Computed values

[PET-OMAD-S (machine-learned potential)] cubic LaYGaZn [F-43m, no. 216] (remark: without LO-TO splitting): maximum zone-center phonon frequency (no LO-TO splitting) = 142 cm-1
[HSE06] trigonal WTiSi2C4 [P3m1, no. 156] (remark: without LO-TO splitting): maximum zone-center phonon frequency (no LO-TO splitting) = 873 cm-1
[PBEsol] trigonal ScGa4AlP6 [P3m1, no. 156] (remark: without LO-TO splitting): maximum zone-center phonon frequency (no LO-TO splitting) = 445 cm-1
[r2SCAN] trigonal TlCu3S2 [P-3m1, no. 164] (remark: without LO-TO splitting): maximum zone-center phonon frequency (no LO-TO splitting) = 433 cm-1